optB86b-vdW predicts that CdSn2Se2Te [P3m1] has a DOS within ~0.2 eV of EF of 0.043 states/eV per atom.